Simulation summary

Al3Ga2PSb4(11-20) surface (R3m), d_slab = 8.5 Å
functional: DFT-PBEsol
ionization energy: 4.86 eV

GeBi2S2Te2 (R3m), two-dimensional crystal, 1-layer
functional: rVV10
remark: doubtful
ionization energy: 5.77 eV

Al2CTe(11-20) surface (R3m), d_slab = 9.1 Å
functional: DFT-PBE
ionization energy: 4.40 eV

Sb4S3Te3, two-dimensional crystal
functional: HSE06@PBE
remark: doubtful
ionization energy: 5.26 eV

Al2InPAs2(100) surface (Imm2), d_slab = 8.2 Å
functional: PBE+D3
ionization energy: 5.30 eV

zinc-blende mercuric selenide(110) surface (F-43m), d_slab = 17.4 Å
functional: DFT (LDA)
ionization energy: 5.48 eV
lab value: HgSe (F-43m): ionisation energy 5.8 eV (photoelectric threshold)

Pt3SSe5 (P31m), two-dimensional crystal, 3-layer
functional: DFT-PBE
remark: doubtful
ionization energy: 4.96 eV

manganese disulfide (P-1), two-dimensional crystal, 1-layer
functional: r2SCAN+D3(BJ)
ionization energy: 6.09 eV

lithium hexafluorohafnate(11-20) surface (P-31m), d_slab = 5.0 Å
functional: WC
ionization energy: 8.49 eV

BiSbS2I2 (Pmc21), two-dimensional crystal, 2-layer
functional: PBEsol+D3(BJ)
ionization energy: 6.06 eV

HfZrS2Se2 (Cm), sheet, 1 layer
functional: HSE06@PBE
ionization energy: 6.21 eV

scandium(III) telluride (R-3m), two-dimensional crystal, 3-layer
functional: PBE+D2
ionization energy: 5.11 eV

MoWS2Se2 (Cm), two-dimensional crystal, 1-layer
functional: DFT-r2SCAN
ionization energy: 5.66 eV

PbLi2GeS4(100) surface (I-42m), d_slab = 6.5 Å
functional: DFT-r2SCAN
ionization energy: 6.57 eV

Ga2CS(11-20) surface (R3m), d_slab = 7.0 Å
functional: DFT-PBE
ionization energy: 5.20 eV

CuZn2As2O8 (P-1), (001) surface, 6.3 Å film
functional: PBE+D3(BJ)
ionization energy: 7.78 eV